Calculated properties

compound & case & method & remark & stable charge across the gap of bixbyite In2O3 [e] \\
\hline
O vacancy near the amorphous-Al2O3/bixbyite-In2O3(001) interface & 0.1 Å into the bixbyite In2O3 from interface 2, at a site bonded to 1 Al + 2 In & r²SCAN & one site in one model; shallow levels aren't counted & 2 \\